Calculated properties

An oxygen interstitial defect next to a silicon vacancy in Si (charge +1, spin 1/2, about C2v symmetry, nucleus: Si with 4 Si at 2.35 to 2.38 Å, 3.63 Å from the atom with the most spin, mean of 2 alike) was studied in DFT-HSE06 (remark: the isotropic part lacks core polarization), where its ²⁹Si isotropic hf coupling (Axx + Ayy + Azz)/3 equals -20.1 MHz and its anisotropic ²⁹Si hyperfine constant b (A∥ = a + 2b) equals -1.76 MHz.